compound  case  functional  remark  result
single interstitial Sb atom in a-Cu₅₀Zr₅₀  seeded in the largest open-volume sites and relaxed, site-averaged  PBEsol on r²SCAN geometries  not checked against measurements; a learned potential made the glass; other atoms move most in some hops  solution energy at the easiest hop's saddle against bulk Sb 0.30 eV
single interstitial Ag atom in a-Ta₃₆Si₁₄N₅₀  seeded in the largest open-volume sites and relaxed, site-averaged  PBEsol on r²SCAN geometries  the same calculation in r2SCAN missed its lab check; a learned potential made the glass; other atoms move most in some hops; some hops don't start from their lowest state; the glass settled further at some sites; an estimate, as the glass settled further at some sites; single hops understate the barrier to diffusion  solution energy at the easiest hop's saddle against bulk Ag 2.96 eV
an extra V atom in amorphous TiN  relaxed from the largest voids, mean over sites  RPBE on r²SCAN geometries  the same calculation in r2SCAN missed its lab check; a learned potential made the glass; the electronic state varies in some hops; an estimate, as the glass settled further at some sites; single hops understate the barrier to diffusion  solution energy at the easiest hop's saddle against bulk V 1.76 eV